Computed values

Compound; Space group; Theory; Result
V2P4S13; P-1; r2SCAN+rVV10; "elastic tensor component C11 32.8 GPa; elastic tensor component C12 9.2 GPa; elastic tensor component C13 14.8 GPa; elastic tensor component C22 58.8 GPa; elastic tensor component C23 9.9 GPa; elastic tensor component C33 26.2 GPa"
ZnBeTe2; Pna21; r2SCAN+rVV10; "elastic tensor component C44 26.9 GPa; elastic tensor component C55 26.5 GPa; elastic tensor component C66 32.8 GPa"
ZnInON; Pca21; DFT-r2SCAN; "elastic tensor component C11 202 GPa; elastic tensor component C12 119 GPa; elastic tensor component C13 92.3 GPa; elastic tensor component C22 217 GPa; elastic tensor component C23 101 GPa; elastic tensor component C33 198 GPa"
La2ScIr3Ge4; P-4m2; DFT-r2SCAN; "elastic tensor component C11 180 GPa; elastic tensor component C12 103 GPa; elastic tensor component C13 109 GPa; elastic tensor component C33 191 GPa; elastic tensor component C44 52.4 GPa; elastic tensor component C66 32.3 GPa"
LaPdZn; P-62m; DFT-r2SCAN; "elastic tensor component C11 102 GPa; elastic tensor component C12 56.7 GPa; elastic tensor component C13 69.1 GPa; elastic tensor component C33 118 GPa; elastic tensor component C44 32.8 GPa"
LaYAu4; C2/m; DFT-r2SCAN; elastic tensor component C46 -15.2 GPa
Y5Co2Sb; Fmmm; DFT-r2SCAN; "elastic tensor component C11 111 GPa; elastic tensor component C12 37.7 GPa; elastic tensor component C13 49.7 GPa; elastic tensor component C22 89.4 GPa; elastic tensor component C23 53.0 GPa; elastic tensor component C33 71.3 GPa"
Zr6FeGa2; P-62m; DFT-r2SCAN; "elastic tensor component C11 177 GPa; elastic tensor component C12 73.6 GPa; elastic tensor component C13 72.1 GPa; elastic tensor component C33 154 GPa; elastic tensor component C44 52.3 GPa"
C14H30N8O4Pt; P-1; r2SCAN+rVV10; "elastic tensor component C44 11.5 GPa; elastic tensor component C55 12.7 GPa; elastic tensor component C66 5.9 GPa; elastic tensor component C14 -0.3 GPa; elastic tensor component C15 -0.9 GPa; elastic tensor component C16 0.8 GPa"
ordered SnTe0.2Se0.8; C2/m; r2SCAN+rVV10; elastic tensor component C46 -18.7 GPa
Sr6Rh2Au; P-31m; DFT-r2SCAN; "elastic tensor component C11 39.8 GPa; elastic tensor component C12 20.2 GPa; elastic tensor component C13 18.5 GPa; elastic tensor component C33 36.9 GPa; elastic tensor component C44 11.4 GPa; elastic tensor component C15 0.7 GPa"
W2Ru5SiB2; P4/mbm; DFT-r2SCAN; "elastic tensor component C11 568 GPa; elastic tensor component C12 231 GPa; elastic tensor component C13 187 GPa; elastic tensor component C33 648 GPa; elastic tensor component C44 204 GPa; elastic tensor component C66 156 GPa"